First-principles data

compound & system & method & remark & result \\
\hline
amorphous InGaZnO4 of low density (5.53 g/cm³) & In atom (with a share of the trapped electrons; neighbours O at 2.18, 2.28 and 2.42 Å; nearest metal Ga at 3.05 Å; 3.42 Å from the defect) at interstitial H (charge -1; as a hydroxyl; nearest metals Zn at 2.4 Å, Zn at 2.5 Å, Zn at 2.6 Å, In at 3.3 Å and Ga at 3.4 Å) & r²SCAN ΔSCF & not checked against measurements; a learned potential made the glass; it may ionize in a larger cell; metals trap two of the electrons, and in HSE06 such forms are almost never as stable as charge +1; includes a lasting rearrangement of the glass; without the cell's charged background, about 0.2 eV higher per unit of positive charge & ΔBE(In 3d) relative to the In mean in the defect-free film -0.45 eV \\
amorphous In₂O₃ (a-In₂O₃) & In atom (neighbours O at 2.13, 2.14, 2.15, 2.17, 2.28 and 2.30 Å; nearest metal In at 3.13 Å), defect-free, quenched sample 1 & r²SCAN ΔSCF & not checked against measurements; a learned potential made the glass & ΔBE(In 3d) relative to the In mean in the defect-free film -0.18 eV \\
amorphous In-Ga-Zn-O (In:Ga:Zn = 1:1:4) & metal atom (of those within 4 Å) whose 1s level changes most at an O vacancy (charge +2) & HSE06 ΔSCF on r²SCAN geometries & not checked against measurements; a learned potential made the glass; without the cell's charged background, about 0.2 eV higher per unit of positive charge; some sites include a lasting rearrangement of the glass & ΔEB(In 3d) relative to the In average in the defect-free film (mean of 4 sites where the atom is In) 0.40 eV; lowest shift in In 3d core-electron binding energy (ΔCEBE) among 4 indium sites, measured from the indium mean in the defect-free film 0.27 eV; maximum ΔEB(In 3d) over 4 In-occupied sites, referenced to the mean for In in the defect-free film 0.55 eV; ΔEB(Zn 2p) relative to the Zn average in the defect-free film (mean of 11 sites where the atom is Zn) 0.75 eV; lowest shift in Zn 2p core-electron binding energy (ΔCEBE) among 11 zinc sites, measured from the zinc mean in the defect-free film -0.16 eV; maximum ΔEB(Zn 2p) over 11 Zn-occupied sites, referenced to the mean for Zn in the defect-free film 1.20 eV \\
amorphous In-Ga-Zn-O (In:Ga:Zn = 2:1:1) & In atom (neighbours O at 2.01, 2.10, 2.16, 2.32 and 2.45 Å; nearest metal In at 3.08 Å), defect-free, quenched sample 3 & r²SCAN ΔSCF & not checked against measurements; a learned potential made the glass & ΔBE(In 3d) relative to the In mean in the defect-free film 0.73 eV \\